DFT results

Q: What does PBE0-D3(BJ)//ωB97X-D3(BJ) give for the SiCl3(CH2CH2CH3)···Si(O)(OSiH3)3 reactant complex on the gas-phase pathway to SiCl3(CH2CH2CH2) + Si(OH)(OSiH3)3 (doublet; second reactant: a molecular model of a non-bridging oxygen, which is an Si-O radical; surface modeled: silica) (remark: not checked against measurements)?
A: The enthalpy change from the free reactants at 298 K is -26.2 kJ mol⁻¹.

Q: What does RPBE ΔSCF on r2SCAN+rVV10 geometries give for an S atom (bonded to 2 H, and to 2 Ni of the surface) of intact adsorbed H2S on bare NiSi (010) substrate (Pnma axes, b < a, c) (coverage 0.89 per nm²) (remark: not checked against measurements; the thin slab distorts; the surface is metastable, as it has a lower form; at best metastable, as a reacted form is lower; a bond of the surface opens)?
A: The work-function-corrected S 2p3/2 binding energy shift vs. S with 2 bonded H neighbours in H2S vapour (Φ of the adsorbate-free surface added) is -1.35 eV.

Q: What does scalar-relativistic ωB97M-V give for an isolated pair of neutral K and Cd atoms (lowest electronic state found, relative to the separate atoms) (remark: not checked against measurements)?
A: The two-body interaction energy at 0.25 Å separation is 9513.1 eV, the two-body interaction energy at 0.3 Å separation is 6353.2 eV, the two-body interaction energy at 0.35 Å separation is 4298.7 eV, the two-body interaction energy at 0.4 Å separation is 3012.0 eV, the two-body interaction energy at 0.45 Å separation is 2182.6 eV and the two-body interaction energy at 0.5 Å separation is 1623.8 eV.

Task: estimate the DFT (LDA) result for perovskite BaTiO3 ((001) film at +1% biaxial strain, space group Amm2) (remark: not checked against measurements).
Answer: energy cost of straining the stress-free cell 5.8 meV per formula unit and mean in-plane stress (positive for tension) 1.6 GPa